Computed values

## zinc-blende BN, copper at the boron position, spin state with total moment 3 μB for defect charge +1 and 2 μB for defect charge 0
HISS + one-dimensional multiphonon theory with HSE06 coupling results
remark: such values missed their lab check badly, and real capture can be far faster
direct multiphonon capture cross-section at 300 K (hole capture at charge 0): 3e-16 cm²

## Ni at the coincidence interface of Rh(111) with Ti(0001), one solute atom per 1.00 nm², matched at 16:13 surface cells, rotated by 13.9°, Ti strained by 1.6% and 1.6%
r2SCAN results
remark: not checked against measurements; an idealized interface, with no sites tried inside the Ti; a lower structure may exist; the conductor would break within itself first
free-surface segregation energy from a substitutional site in bulk Rh (negative if bound) (solute on the Ti fracture surface): 0.03 eV